First-principles data

Measurements on bulk PbS (rocksalt, Fm-3m) find a smallest direct gap of 0.41 eV (300 K, direct). HSE06 gives the (110) surface of galena (PbS) (Fm-3m) (8.5 Å film) a computed minimum vertical band gap of 2.128 eV.